Computed values

- Sr2ScSbO6 in P21/c, (010) surface, 8.5 Å film: PBEsol IP 6.06 eV
- CaNi2Cu4 in I4/mmm: HSE12 computed band gap 0.00 eV
- L12 FePd3, Ni atom occupying a Fe lattice site, 1 out of 8: HSE06 density of electronic states g(E) within roughly 0.4 eV on either side of the Fermi level 0.440 states/eV per atom, spin polarization near the Fermi level -38.41 %, total magnetization of the cell 34.54 μB, highest spin moment of any atom 3.813 μB
- Pd5Al2 in P-1, neutral Pd vacancy (13-fold site), 28-atom cell: vdW-DF3-opt1 density of electronic states g(E) within roughly 0.4 eV on either side of the Fermi level 0.401 states/eV per atom
- rock-salt NpN, neutral Np vacancy, 32-atom host supercell: HSEsol highest spin moment of any atom 2.848 μB
- cubic Sc2O3 in Ia-3, No. 206, W atom occupying a Sc lattice site (site 1 of 2), 1 out of 16: TM total magnetization of the cell 3 μB, highest spin moment of any atom 2.037 μB
- trigonal CsCaSbBr6 in P312, No. 149: SCAN+rVV10 (remark: doubtful: it includes the strain energy of another functional's geometry) formation energy per atom -1.68 eV/atom
- tetragonal Sr2Au3Ga4Bi intermetallic in P-4m2, No. 115, neutral Ga vacancy (site 2 of 3), pure-element reservoirs, 30-atom supercell: r2SCAN+D4 E_f 1.29 eV
- monoclinic Bi3InSe6 (bismuth indium selenide) in P21/m, No. 11, Cd atom occupying a Bi lattice site (site 1 of 3), 16.7% Cd doping: LDA (remark: doubtful) total magnetization of the cell 0.228 μB, highest spin moment of any atom 0.071 μB
- triclinic Au6Cu3Ga2 intermetallic in P-1, No. 2, (100) surface, 4.6 Å thick film: r2SCAN (remark: doubtful) density of electronic states g(E) within roughly 0.2 eV on either side of the Fermi level 0.328 states/eV per atom
- MgTiZn in P4/nmm: PBEsol density of electronic states g(E) within roughly 0.2 eV on either side of the Fermi level 0.673 states/eV per atom, Hill-averaged shear modulus G_H 44.31 GPa, E_VRH 109.7 GPa, elastic constant C11 102.0 GPa, elastic constant C12 54.21 GPa, elastic constant C13 51.50 GPa
- Mg3Zn2In, (110) film, about 9 Å thick (on the ordered crystal's own axes), with Ca for the outermost Mg: SG4 density of electronic states g(E) within roughly 0.2 eV on either side of the Fermi level 0.426 states/eV per atom
- tetragonal TbRu2P2 (terbium ruthenium phosphide) in I4/mmm, No. 139, (100) surface, 4.0 Å thick film: HISS (remark: doubtful: it includes the strain energy of another functional's geometry) surface formation energy 2.18 J/m²
- tetragonal LaAsO4 in I41/a, No. 88: r2SCAN+rVV10 computed widest band gap in the vicinity of the Fermi level 4.973 eV, computed energy of the lowest unoccupied state relative to the highest occupied state 4.973 eV
- monoclinic Ca2MgRh2 intermetallic in C2/m, No. 12: MACE-MPA-0 (machine-learned potential) Hill-averaged shear modulus G_H 27.37 GPa, E_VRH 71.12 GPa, ν_H 0.299, v_L (polycrystal) 4.519 km/s, shear sound speed (polycrystalline) 2.418 km/s, Debye characteristic temperature from elastic data 286.9 K
- TaNb2Mo3 in Cmmm: PBEsol density of electronic states g(E) within roughly 0.2 eV on either side of the Fermi level 0.645 states/eV per atom, Hill-averaged shear modulus G_H 81.53 GPa, E_VRH 219.3 GPa, ν_H 0.345, v_L (polycrystal) 5.566 km/s, shear sound speed (polycrystalline) 2.708 km/s
- Ca2Pt2GaSn3 in Cm, (010) surface, 6.6 Å film: r2SCAN E_vac − E_F 3.94 eV
- monoclinic In3Ga3Se4Te2 in Cm, No. 8: rev-vdW-DF2 computed minimum direct band gap 0.271 eV
- ilmenite-type ZnTiO3 in R-3, No. 148, Se atom occupying a Ti lattice site, 1 out of 8: BEEF-vdW (remark: doubtful: it includes the strain energy of another functional's geometry) ΔE_sub 8.06 eV
- tetragonal NaAg2AsO4 (100) in I-42m, No. 121, 12.3 Å thick film: HISS computed band gap 2.66 eV
- cubic PdCuZnAl intermetallic in F-43m, No. 216, (110) surface, 4.2 Å thick film: r2SCAN nearest-neighbor distance averaged over all atoms 2.543 Å, separation of the film's two opposite outermost atomic planes 2.295 Å, closest atom–atom distance 2.525 Å
- tetragonal HfTaV2Ge2 (hafnium tantalum vanadium germanide) in P4mm, No. 99, Sc atom occupying a Hf lattice site, 1 out of 4: optPBE-vdW ΔE_sub -0.18 eV
- rhombohedral CdRhF6 (cadmium rhodium fluoride) in R-3, No. 148, neutral Rh vacancy, 32-atom host supercell: LDA total magnetization of the cell 7 μB, highest spin moment of any atom 0.922 μB
- PdSe2 in Pa-3, Lu substituting for Pd, 1 in 8: r2SCAN+D3(BJ)-ATM+SOC density of electronic states g(E) within roughly 0.4 eV on either side of the Fermi level 0.551 states/eV per atom
- TaRuCu2 in I4/mmm: r2SCAN computed band gap 0.00 eV
- SrMg5In6 in Cmmm: PET-OMat-S (machine-learned potential) (remark: doubtful: it relaxed to a cell whose proportions differ from the given one's by over 8%) bulk modulus B 34 GPa
- BNbO4 in F-43m: HISS+SOC computed minimum direct band gap 7.296 eV
- tetragonal GeSiO4 in P-421m, No. 113, neutral Si vacancy, 24-atom host supercell: MS2 total magnetization of the cell 3.969 μB, highest spin moment of any atom 0.553 μB
- Cu2CrS4 (copper chromium sulfide), Au atom occupying a Cu lattice site in a sheet, 1 out of 8: r2SCAN+rVV10 IP 5.47 eV
- cryolite-type Na3ScF6 (001), 4.1 Å thick film: PBEsol surface formation energy 0.45 J/m²
- rhombohedral VFeF6 (vanadium iron fluoride) in R-3, No. 148: HSE12 (remark: doubtful) computed widest band gap in the vicinity of the Fermi level 3.284 eV
- hexagonal TiPtGa intermetallic in P63/mmc, No. 194, (11-20) surface, 8.7 Å thick film: r2SCAN E_vac − E_F 4.84 eV